DFT results

With r2SCAN+D3(BJ), we obtain for TaWSe3S in Pm a shortest Ta–neighbor distance in the first coordination shell of 2.435 Å and a d_max from Ta to its first coordination shell of 2.573 Å.